A freestanding 2.96-nm-thick (110)-oriented thin film of cubic Rh in Fm-3m, cubic (22-atomic-layer-thick film) was studied in DFT (r2SCAN) (remark: magnetic here, unlike the bulk, perhaps spuriously; functionals differ widely on its moments), where its largest local magnetic moment on any atom equals 0.79 μB, its algebraically smallest magnetic moment on any atom (largest moment defined as positive) equals -0.04 μB and its sum of local magnetic moments per 22-atom cell equals 2.62 μB.
Within DFT (r2SCAN), a free-standing wire, 0.63 nm across and running along [100], of tetragonal Al3 Os2 in I4/mmm, tetragonal (7-atom Al4Os3 repeat unit) (remark: magnetic here, unlike the bulk, perhaps spuriously; functionals differ widely on its moments; another spin state competes) is found to have a largest local magnetic moment on any atom of 0.43 μB, an algebraically smallest magnetic moment on any atom (largest moment defined as positive) of -0.10 μB and a sum of local magnetic moments per 7-atom cell of 0.61 μB.